DFT results

compound & symmetry & system & method & result \\
\hline
SrGaSi & I4₁md & neutral Sr vacancy, 30-atom simulation cell & r2SCAN+D3(BJ)-ATM & density of states within about 0.4 eV of the Fermi energy 0.336 states/eV per atom \\
MgTi₃C & Pm3̄m & Pb dopant on a Mg site, 1 out of 7 & r2SCAN+SOC & density of states within about 0.4 eV of the Fermi energy 0.587 states/eV per atom \\
Pd₃Ni₃GeSi₅ & P4mm & neutral Pd vacancy (next to 1 Ge and 5 Si), 48-atom simulation cell & optPBE-vdW & density of states within about 0.4 eV of the Fermi energy 0.316 states/eV per atom \\
V₄GaC₃ & P6₃/mmc & B dopant on a C site (site 1 of 2), B doping level: 16.7% & r2SCAN+D3(BJ) & density of states within about 0.4 eV of the Fermi energy 0.394 states/eV per atom \\
Zr₄MoIn₃ & P4/mmm & neutral In vacancy (13-fold site), 32-atom simulation cell & r2SCAN+D3(BJ) & density of states within about 0.4 eV of the Fermi energy 0.592 states/eV per atom \\
Ti₂CrZn & P4/mmm & - & HSE06 & density of states within about 0.4 eV of the Fermi energy 0.628 states/eV per atom \\
Mg₄CuGa & C2/c & - & HSE06 & density of states within about 0.4 eV of the Fermi energy 0.336 states/eV per atom \\
CaRhZn & C2/m & - & r2SCAN & density of states within about 0.4 eV of the Fermi energy 0.520 states/eV per atom \\
Ba₃Sc₂NbO₉ & P3̄m1 & - & OFR2 & density of states within about 0.4 eV of the Fermi energy 0.553 states/eV per atom \\
CuAl₅ & P3̄m1 & neutral O interstitial defect, 24-atom simulation cell & LDA & density of states within about 0.4 eV of the Fermi energy 0.340 states/eV per atom \\
Nb₂Fe & I4/mmm & - & HISS & density of states within about 0.4 eV of the Fermi energy 0.412 states/eV per atom; spin polarisation near the Fermi level 13.65 %; largest on-site spin moment 2.606 Bohr magnetons \\
AuCu5 & Cmmm & neutral Cu vacancy (site 1 of 3), 36-atom cell & r2SCAN+SOC & density of states within about 0.4 eV of the Fermi energy 0.290 states/eV per atom \\
Magnéli phase Ti₅O₉ & - & - & PBEsol & density of states within about 0.4 eV of the Fermi energy 0.528 states/eV per atom; spin polarisation near the Fermi level 19.55 %; largest on-site spin moment 0.309 Bohr magnetons \\
V₂PtSi₂ & P4/mbm & - & HSE06 & density of states within about 0.4 eV of the Fermi energy 0.462 states/eV per atom \\
SrPt2B & P3212 & Al substituting for B, 1 in 9 & PBEsol & density of states within about 0.4 eV of the Fermi energy 0.354 states/eV per atom \\
CaRhIn₄ & Pmma & Sn dopant on an In site (next to 2 Ca, 8 In and 2 Rh), 1 out of 16 & HSE06 & density of states within about 0.4 eV of the Fermi energy 0.187 states/eV per atom \\
La₃Ru₂ & R3̄c & Zr dopant on a La site, 1 out of 18 & r2SCAN+SOC & density of states within about 0.4 eV of the Fermi energy 0.550 states/eV per atom \\
Sr₅Ag₂Zn & Fmmm & Y dopant on a Sr site (9-fold site), 1 out of 20 & HSE06 & density of states within about 0.4 eV of the Fermi energy 0.689 states/eV per atom \\
PdPt₁₁Te₆ & Cm & middle dopant pair & r2SCAN & density of states within about 0.4 eV of the Fermi energy 0.433 states/eV per atom \\
Zr₃Nb₂N₅ & C2/m & neutral antisite Nb on the Zr sublattice (site 1 of 2), 30-atom simulation cell & PBEsol & density of states within about 0.4 eV of the Fermi energy 0.351 states/eV per atom \\
La2Ir4ZnGe3 & P-4m2 & neutral Ir vacancy (site 1 of 3), 30-atom cell & vdW-DF-C09 & density of states within about 0.4 eV of the Fermi energy 0.569 states/eV per atom \\
ordered Hf₀.₅Ti₀.₅Te₂ & P2/m & - & rVV10 & density of states within about 0.4 eV of the Fermi energy 0.484 states/eV per atom \\
Fe₆Ga₂B & P31m & Sn dopant on a Ga site, 1 out of 6 & HSE06 & density of states within about 0.4 eV of the Fermi energy 0.323 states/eV per atom; spin polarisation near the Fermi level -27.51 %; total spin magnetic moment of the cell 48.02 Bohr magnetons; largest on-site spin moment 2.990 Bohr magnetons \\
Ca₅Ge₃ & I4/mcm & Pb dopant on a Ge site (8-fold site), 1 out of 12 & r2SCAN & density of states within about 0.4 eV of the Fermi energy 0.453 states/eV per atom \\
Au₃Ag₇In₂ & P3m1 & Pb dopant on an Ag site (site 1 of 7), 1 out of 28 & PBEsol & density of states within about 0.4 eV of the Fermi energy 0.313 states/eV per atom \\
ordered InAs₀.₂₅Sb₀.₇₅ & P1̄ & neutral antisite In on the Sb sublattice (site 2 of 2), 32-atom simulation cell & LDA & density of states within about 0.4 eV of the Fermi energy 0.499 states/eV per atom \\
Sn₂GeTe₄ & P1̄ & Bi dopant on a Sn site, 1 out of 10 & HSE03 & density of states within about 0.4 eV of the Fermi energy 0.334 states/eV per atom \\
Zr₂CuAs₄ & P4̄m2 & neutral As vacancy (site 2 of 3), 28-atom simulation cell & HSE06 & density of states within about 0.4 eV of the Fermi energy 0.198 states/eV per atom \\
Mg₂ZrRh & F4̄3m & - & AM05 & density of states within about 0.4 eV of the Fermi energy 0.875 states/eV per atom \\
PbGeSi₂C₂Sn₂ & C2 & - & r2SCAN & density of states within about 0.4 eV of the Fermi energy 0.107 states/eV per atom; enthalpy of mixing ΔH_mix from the I212121 end members GeSiCSn and PbSiCSn 38.36 meV/atom \\
Y₃NiZn₂Al₃ & P6̄2m & neutral He interstitial defect, 27-atom simulation cell & LDA & density of states within about 0.4 eV of the Fermi energy 0.614 states/eV per atom \\
TiCr₂ & Fd3̄m & W dopant on a Ti site, 1 out of 8 & r2SCAN & density of states within about 0.4 eV of the Fermi energy 0.575 states/eV per atom \\